Calculations on an In atom (with a share of the trapped electrons; neighbours O at 2.11, 2.16, 2.25 and 2.41 Å; nearest metal In at 2.87 Å; 3.38 Å from the defect) at interstitial H (charge -1; as a hydroxyl; nearest metals Zn at 2.6 Å, In at 2.8 Å, In at 2.9 Å, In at 3.1 Å and In at 3.1 Å) in amorphous indium gallium zinc oxide with an atomic ratio of In:Ga:Zn = 5:1:3 with r2SCAN (remark: such values missed their lab check, which had only other elements; a learned potential made the glass; metals trap two of the electrons, and in HSE06 such forms are almost never as stable as charge +1; includes a lasting rearrangement of the glass; the sign means little, as η is near 1) yield a ¹¹⁵In quadrupolar coupling constant C_Q of 206 MHz and an electric-field-gradient (EFG) asymmetry η of 0.95.
With LAK on r2SCAN geometries, we obtain for an In atom (bonded to 6 O; 2.79 Å from the defect) at interstitial H (charge +1; as a hydroxyl; nearest metals Zn at 2.4 Å, In at 2.5 Å, In at 2.8 Å, Ga at 2.9 Å and Zn at 2.9 Å) in amorphous indium gallium zinc oxide with an atomic ratio of In:Ga:Zn = 1:3:2 (remark: such values missed their lab check, which had only other elements; a learned potential made the glass) a ¹¹⁵In quadrupolar coupling constant C_Q of -87 MHz.
Calculations on an In atom (with a share of the trapped electrons; neighbours O at 2.19 and 2.36 Å; nearest metal Zn at 3.13 Å; 3.46 Å from the defect) at interstitial H (charge -1; as a hydroxyl; nearest metals Zn at 2.4 Å, Ga at 2.7 Å, In at 2.8 Å, In at 2.9 Å and Zn at 3.3 Å) in amorphous InGaZnO4 with HSE06 on r2SCAN geometries (remark: such values missed their lab check, which had only other elements; a learned potential made the glass; metals trap two of the electrons, and in HSE06 such forms are almost never as stable as charge +1; includes a lasting rearrangement of the glass) yield a ¹¹⁵In quadrupolar coupling constant C_Q of -323 MHz and an electric-field-gradient (EFG) asymmetry η of 0.68.
Calculations on an In atom (neighbours O at 2.12, 2.13, 2.18, 2.22 and 2.28 Å; H at 1.95 Å; nearest metal Ga at 2.95 Å; 1.95 Å from the defect) at an O vacancy holding two H (charge 0; as two H on metals; the missing O was bonded to 4 In; nearest metals In at 2.1 Å, In at 2.2 Å, In at 2.6 Å, In at 2.6 Å and In at 3.5 Å) in amorphous In-Ga-O with In:Ga = 2:1 with r2SCAN (remark: such values missed their lab check, which had only other elements; a learned potential made the glass) yield a ¹¹⁵In quadrupolar coupling constant C_Q of 218 MHz and an electric-field-gradient (EFG) asymmetry η of 0.71.
Calculations on an In atom (bonded to 5 O; to 6 O without the defect; 3.30 Å from the defect) at an O vacancy (charge 0; the missing O was bonded to 2 In and 1 Ga; nearest metals Ga at 1.5 Å, In at 1.8 Å, Zn at 3.2 Å, In at 3.3 Å and Zn at 3.4 Å) in amorphous indium gallium zinc oxide with an atomic ratio of In:Ga:Zn = 5:1:6 with HSE06 on r2SCAN geometries (remark: such values missed their lab check, which had only other elements; a learned potential made the glass; includes a lasting rearrangement of the glass) yield a ¹¹⁵In quadrupolar coupling constant C_Q of -309 MHz.
Calculations on an In atom (bonded to 5 O; 3.01 Å from the defect) at interstitial H (charge +1; as a hydroxyl; nearest metals Zn at 2.5 Å, In at 2.6 Å, Ga at 2.6 Å, In at 2.7 Å and In at 3.0 Å) in amorphous indium gallium zinc oxide with an atomic ratio of In:Ga:Zn = 4:1:1 with LAK on r2SCAN geometries (remark: such values missed their lab check, which had only other elements; a learned potential made the glass) yield a ¹¹⁵In quadrupolar coupling constant C_Q of -286 MHz.
Calculations on an In atom (bonded to 4 O at 2.01 to 2.19 Å) in amorphous In-Ga-Zn oxide (In:Ga:Zn = 2:1:1) (defect-free, quenched sample 7) with r2SCAN (remark: such values missed their lab check, which had only other elements; a learned potential made the glass) yield a ¹¹⁵In quadrupolar coupling constant C_Q of 348 MHz and an electric-field-gradient (EFG) asymmetry η of 0.86.
Calculations on an In atom (bonded to 5 O; 3.65 Å from the defect) at interstitial H (charge +1; as a hydroxyl; nearest metals Zn at 2.3 Å, In at 2.6 Å, In at 2.8 Å, Ga at 2.8 Å and Zn at 3.3 Å) in amorphous indium gallium zinc oxide with an atomic ratio of In:Ga:Zn = 1:1:2 with LAK on r2SCAN geometries (remark: such values missed their lab check, which had only other elements; a learned potential made the glass) yield a ¹¹⁵In quadrupolar coupling constant C_Q of -235 MHz.
With r2SCAN, we obtain for an In atom (with a share of the trapped electrons; neighbours O at 2.08, 2.13 and 2.13 Å; nearest metal In at 2.71 Å; 3.49 Å from the defect) at interstitial H (charge -1; as a hydroxyl; nearest metals Zn at 2.2 Å, In at 2.6 Å, Zn at 2.9 Å, In at 3.1 Å and In at 3.1 Å) in amorphous In-Zn-O with In:Zn = 2:1 (remark: such values missed their lab check, which had only other elements; a learned potential made the glass; the structure isn't a minimum in HSE06; it may ionize in a larger cell; metals trap two of the electrons, and in HSE06 such forms are almost never as stable as charge +1; includes a lasting rearrangement of the glass) a ¹¹⁵In quadrupolar coupling constant C_Q of 129 MHz and an electric-field-gradient (EFG) asymmetry η of 0.79.
Calculations on an In atom (bonded to 5 O; 2.58 Å from the defect) at interstitial H (charge +1; as a hydroxyl; nearest metals Ga at 2.4 Å, In at 2.6 Å, Zn at 2.6 Å, Ga at 2.8 Å and In at 3.1 Å) in amorphous indium gallium zinc oxide with an atomic ratio of In:Ga:Zn = 3:2:1 with LAK on r2SCAN geometries (remark: such values missed their lab check, which had only other elements; a learned potential made the glass; the sign means little, as η is near 1) yield a ¹¹⁵In quadrupolar coupling constant C_Q of -144 MHz.
Calculations on an In atom (bonded to 5 O; to 6 O without the defect; 2.85 Å from the defect) at interstitial H (charge -1; as a hydroxyl; nearest metals In at 2.5 Å, Zn at 2.5 Å, In at 2.9 Å, Zn at 3.0 Å and In at 3.2 Å) in amorphous indium gallium zinc oxide with an atomic ratio of In:Ga:Zn = 2:2:1 with HSE06 on r2SCAN geometries (remark: such values missed their lab check, which had only other elements; a learned potential made the glass; metals trap two of the electrons, and in HSE06 such forms are almost never as stable as charge +1; includes a lasting rearrangement of the glass) yield a ¹¹⁵In quadrupolar coupling constant C_Q of -145 MHz.
Calculations on an In atom (bonded to 6 O; 3.61 Å from the defect) at an O vacancy holding one H (charge -1; as H on metal; the missing O was bonded to 4 In; nearest metals In at 2.2 Å, In at 2.2 Å, In at 2.2 Å, In at 2.3 Å and In at 3.6 Å) in amorphous indium gallium zinc oxide with an atomic ratio of In:Ga:Zn = 10:1:1 with HSE06 on r2SCAN geometries (remark: such values missed their lab check, which had only other elements; a learned potential made the glass; it may ionize in a larger cell; metals trap two of the electrons, and in HSE06 such forms are almost never as stable as charge +1; the sign means little, as η is near 1) yield a ¹¹⁵In quadrupolar coupling constant C_Q of 124 MHz.